Li2Ag2SO (space group Immm) / LDA (remark: doubtful: it includes the strain energy of another functional's geometry) / formation energy referenced to the I4/mmm phases of LiAgO and LiAgS: 13.37 meV per atom